Computed values

r2SCAN meta-GGA gives TiGeSi (C2/c) a √⟨u²⟩ per Cartesian component for Ti at 298 K of 0.060 Å, a √⟨u²⟩ per Cartesian component for Ge at 298 K of 0.072 Å and a √⟨u²⟩ per Cartesian component for Si at 298 K of 0.075 Å.
r2SCAN+rVV10 gives AgSH (Aem2) a √⟨u²⟩ per Cartesian component for Ag at 298 K of 0.200 Å, a √⟨u²⟩ per Cartesian component for H at 298 K of 0.274 Å and a √⟨u²⟩ per Cartesian component for S at 298 K of 0.209 Å.
r2SCAN+U gives Ag2NiPdO4 (P2/m) a √⟨u²⟩ per Cartesian component for Ag at 298 K of 0.101 Å, a √⟨u²⟩ per Cartesian component for Ni at 298 K of 0.079 Å, a √⟨u²⟩ per Cartesian component for Pd at 298 K of 0.069 Å and a √⟨u²⟩ per Cartesian component for O at 298 K of 0.084 Å.
r2SCAN meta-GGA gives V2C (Pbcn) a √⟨u²⟩ per Cartesian component for V at 298 K of 0.057 Å and a √⟨u²⟩ per Cartesian component for C at 298 K of 0.061 Å.
r2SCAN+U gives BaMnAlF7 (C2/c) a √⟨u²⟩ per Cartesian component for Ba at 298 K of 0.098 Å, a √⟨u²⟩ per Cartesian component for Mn at 298 K of 0.100 Å, a √⟨u²⟩ per Cartesian component for Al at 298 K of 0.084 Å and a √⟨u²⟩ per Cartesian component for F at 298 K of 0.119 Å.
r2SCAN+U gives MgMnF4 (P21/c) a √⟨u²⟩ per Cartesian component for Mg at 298 K of 0.083 Å, a √⟨u²⟩ per Cartesian component for Mn at 298 K of 0.089 Å and a √⟨u²⟩ per Cartesian component for F at 298 K of 0.106 Å.
r2SCAN meta-GGA gives Ca3Ga5 (Cmcm) a √⟨u²⟩ per Cartesian component for Ca at 298 K of 0.099 Å and a √⟨u²⟩ per Cartesian component for Ga at 298 K of 0.094 Å.
r2SCAN+rVV10 predicts that K2NiVS4 (Fddd) has a √⟨u²⟩ per Cartesian component for K at 298 K of 0.156 Å, a √⟨u²⟩ per Cartesian component for Ni at 298 K of 0.125 Å, a √⟨u²⟩ per Cartesian component for V at 298 K of 0.106 Å and a √⟨u²⟩ per Cartesian component for S at 298 K of 0.131 Å.